gas-phase dissociation Te(NEt2)(OH) → Te(NEt2) + OH by PBE0-D3(BJ)//ωB97X-D3(BJ) (remark: not checked against measurements) => bond dissociation energy at 0 K 2.61 eV
gas-phase dissociation SnH3(hmds) → SnH2(hmds) + H, hmds: bis(trimethylsilyl)amido by PBE0-D3(BJ)//ωB97X-D3(BJ) (remark: not checked against measurements) => bond dissociation energy at 0 K 3.00 eV
gas-phase dissociation Mo(CO)5(NMe3) → Mo(CO)5 + NMe3 by B2GP-PLYP-D3(BJ)//ωB97X-D3(BJ) (remark: not checked against measurements) => bond dissociation energy at 0 K 1.52 eV
gas-phase dissociation CoCp(C4H6) → Co(C4H6) + Cp, ligand: butadiene by r2SCAN-D4//ωB97X-D3(BJ) (remark: not checked against measurements; the double hybrid and the other functionals disagree; a ground state's spin is unsure) => bond dissociation energy at 0 K 4.23 eV
gas-phase dissociation Hf(OMe)4(PMe3) → Hf(OMe)4 + PMe3 by PBE0-D3(BJ)//ωB97X-D3(BJ) (remark: not checked against measurements) => bond dissociation energy at 0 K 0.53 eV
gas-phase dissociation Cu(thd)2 → Cu(thd) + thd, thd: 2,2,6,6-tetramethyl-3,5-heptanedionato by PBE0-D3(BJ)//ωB97X-D3(BJ) (remark: not checked against measurements) => bond dissociation energy at 0 K 3.37 eV
gas-phase dissociation Mo(NtBu)(OH) → Mo(NtBu) + OH by CCSD(T)//ωB97X-D3(BJ) (remark: not checked against measurements; some of this molecule's thresholds have a large triples correction; a ground state's spin is unsure; spin-contaminated) => bond dissociation energy at 0 K 5.02 eV
gas-phase dissociation P(NHMe)3 → P(NHMe)2 + NHMe by r2SCAN-D4//ωB97X-D3(BJ) (remark: not checked against measurements) => bond dissociation energy at 0 K 2.97 eV